* TiSiC2 [R3m], at 4.5 GPa: PBEsol+DMFT maximum long-time d-shell magnetic moment in the paramagnetic phase 0.000 Bohr magnetons, largest unscreened (instantaneous) d-shell local moment 1.466 Bohr magnetons
* Co2Fe6NiSi3 [Imm2]: PBEsol+DMFT maximum long-time d-shell magnetic moment in the paramagnetic phase 2.414 Bohr magnetons, largest unscreened (instantaneous) d-shell local moment 2.656 Bohr magnetons
* Hf2NbSi [P4/mmm], constrained to the Hf2NbGa lattice: PBEsol+DMFT maximum long-time d-shell magnetic moment in the paramagnetic phase 0.135 Bohr magnetons, largest unscreened (instantaneous) d-shell local moment 1.726 Bohr magnetons, m*/m_band 1.054
* Ge2LaPt2Ti [P-3m1]: PBEsol+DMFT maximum long-time d-shell magnetic moment in the paramagnetic phase 0.279 Bohr magnetons, largest unscreened (instantaneous) d-shell local moment 1.599 Bohr magnetons, m*/m_band 1.152
* Sc2Se4Ti [Cmmm], constrained to the Sc2HfSe4 lattice: PBEsol+DMFT maximum long-time d-shell magnetic moment in the paramagnetic phase 0.881 Bohr magnetons, largest unscreened (instantaneous) d-shell local moment 1.682 Bohr magnetons, m*/m_band 1.805
* AgAuRhY [Pmmm]: PBEsol+DMFT maximum long-time d-shell magnetic moment in the paramagnetic phase 0.021 Bohr magnetons, largest unscreened (instantaneous) d-shell local moment 1.139 Bohr magnetons, m*/m_band 1.021
* CaCo2Si2 [I4/mmm], +2.4% biaxial strain in the (001) plane, other dimensions held: PBEsol+DMFT maximum long-time d-shell magnetic moment in the paramagnetic phase 0.125 Bohr magnetons, largest unscreened (instantaneous) d-shell local moment 1.367 Bohr magnetons, m*/m_band 1.272
* AsCu2Ni2P [P4mm]: PBEsol+DMFT maximum long-time d-shell magnetic moment in the paramagnetic phase 0.071 Bohr magnetons, largest unscreened (instantaneous) d-shell local moment 0.983 Bohr magnetons, m*/m_band 1.187
* Ag2CdTiS2Te2 [Fmm2]: PBEsol+DMFT maximum long-time d-shell magnetic moment in the paramagnetic phase 0.000 Bohr magnetons, largest unscreened (instantaneous) d-shell local moment 1.504 Bohr magnetons
* WRuAl2 [Ama2], on the lattice of WRuIr2: PBEsol+DMFT maximum long-time d-shell magnetic moment in the paramagnetic phase 0.047 Bohr magnetons, largest unscreened (instantaneous) d-shell local moment 1.503 Bohr magnetons, m*/m_band 1.060
* AsN2PTi4 [P-6m2]: PBEsol+DMFT maximum long-time d-shell magnetic moment in the paramagnetic phase 0.069 Bohr magnetons, largest unscreened (instantaneous) d-shell local moment 1.551 Bohr magnetons, m*/m_band 1.161
* AlFeMo [P-3m1]: PBEsol+DMFT (remark: not the ground state) maximum long-time d-shell magnetic moment in the paramagnetic phase 1.570 Bohr magnetons, largest unscreened (instantaneous) d-shell local moment 2.179 Bohr magnetons
* Sr2CrTaO6 [I4/m]: PBEsol+DMFT (remark: not the ground state) maximum long-time d-shell magnetic moment in the paramagnetic phase 2.891 Bohr magnetons, largest unscreened (instantaneous) d-shell local moment 3.041 Bohr magnetons
* 3R-MoSe2 [R3m]: PBEsol+DMFT maximum long-time d-shell magnetic moment in the paramagnetic phase 0.000 Bohr magnetons, largest unscreened (instantaneous) d-shell local moment 1.750 Bohr magnetons
* AsN2SiTi4 [P-6m2], constrained to the Ti4AuSiN2 lattice: PBEsol+DMFT maximum long-time d-shell magnetic moment in the paramagnetic phase 0.093 Bohr magnetons, largest unscreened (instantaneous) d-shell local moment 1.561 Bohr magnetons, m*/m_band 1.166
* CuMgO2 [Cmme], +1.5% strain applied along the [010] axis: PBEsol+DMFT maximum long-time d-shell magnetic moment in the paramagnetic phase 0.877 Bohr magnetons, largest unscreened (instantaneous) d-shell local moment 0.942 Bohr magnetons
* SeTe2Ti3 [R32], constrained to the Zr3Te2Se lattice: PBEsol+DMFT maximum long-time d-shell magnetic moment in the paramagnetic phase 0.223 Bohr magnetons, largest unscreened (instantaneous) d-shell local moment 1.724 Bohr magnetons, m*/m_band 1.385
* CoIrRuW [Pmmm]: PBEsol+DMFT maximum long-time d-shell magnetic moment in the paramagnetic phase 0.133 Bohr magnetons, largest unscreened (instantaneous) d-shell local moment 1.520 Bohr magnetons, m*/m_band 1.198
* AlMo [Pmma]: PBEsol+DMFT maximum long-time d-shell magnetic moment in the paramagnetic phase 0.097 Bohr magnetons, largest unscreened (instantaneous) d-shell local moment 1.745 Bohr magnetons, m*/m_band 1.109
* As2BaCoIr [F222]: PBEsol+DMFT maximum long-time d-shell magnetic moment in the paramagnetic phase 0.239 Bohr magnetons, largest unscreened (instantaneous) d-shell local moment 1.437 Bohr magnetons, m*/m_band 1.198
* hexagonal B2Ti, under biaxial strain of -1.2% in the (10-10) plane: PBEsol+DMFT maximum long-time d-shell magnetic moment in the paramagnetic phase 0.038 Bohr magnetons, largest unscreened (instantaneous) d-shell local moment 1.554 Bohr magnetons, m*/m_band 1.083
* IrRhScSi2 [I-4m2]: PBEsol+DMFT maximum long-time d-shell magnetic moment in the paramagnetic phase 0.000 Bohr magnetons, largest unscreened (instantaneous) d-shell local moment 1.157 Bohr magnetons, m*/m_band 1.015
* rocksalt NTi [Fm-3m]: PBEsol+DMFT maximum long-time d-shell magnetic moment in the paramagnetic phase 0.091 Bohr magnetons, largest unscreened (instantaneous) d-shell local moment 1.426 Bohr magnetons, m*/m_band 1.187
* GaLuNi [P-6m2]: PBEsol+DMFT maximum long-time d-shell magnetic moment in the paramagnetic phase 0.060 Bohr magnetons, largest unscreened (instantaneous) d-shell local moment 1.016 Bohr magnetons, m*/m_band 1.144
* AlRhTaZn [F-43m]: PBEsol+DMFT maximum long-time d-shell magnetic moment in the paramagnetic phase 0.000 Bohr magnetons, largest unscreened (instantaneous) d-shell local moment 1.195 Bohr magnetons, m*/m_band 1.024
* CaNRh [P42/mmc]: PBEsol+DMFT maximum long-time d-shell magnetic moment in the paramagnetic phase 0.109 Bohr magnetons, largest unscreened (instantaneous) d-shell local moment 1.233 Bohr magnetons, m*/m_band 1.125
* AgTi3 [P63/mmc]: PBEsol+DMFT maximum long-time d-shell magnetic moment in the paramagnetic phase 0.384 Bohr magnetons, largest unscreened (instantaneous) d-shell local moment 1.720 Bohr magnetons, m*/m_band 1.364
* Co2FeAl [Fm-3m], -3% biaxial strain in the (001) plane: PBEsol+DMFT maximum long-time d-shell magnetic moment in the paramagnetic phase 2.475 Bohr magnetons, largest unscreened (instantaneous) d-shell local moment 2.709 Bohr magnetons
* Pt3Ni2Au [P4/mmm]: PBEsol+DMFT maximum long-time d-shell magnetic moment in the paramagnetic phase 0.355 Bohr magnetons, largest unscreened (instantaneous) d-shell local moment 1.062 Bohr magnetons, m*/m_band 1.532
* Hf2N4VZr [Pmm2], constrained to the Hf2ZrTaN4 lattice: PBEsol+DMFT maximum long-time d-shell magnetic moment in the paramagnetic phase 0.589 Bohr magnetons, largest unscreened (instantaneous) d-shell local moment 1.823 Bohr magnetons, m*/m_band 1.404
* Mn2FeGa [F-43m], -1% biaxial strain in the (001) plane: PBEsol+DMFT maximum long-time d-shell magnetic moment in the paramagnetic phase 2.898 Bohr magnetons, largest unscreened (instantaneous) d-shell local moment 3.223 Bohr magnetons
* TiS2 [Pbcn]: PBEsol+DMFT maximum long-time d-shell magnetic moment in the paramagnetic phase 0.000 Bohr magnetons, largest unscreened (instantaneous) d-shell local moment 1.427 Bohr magnetons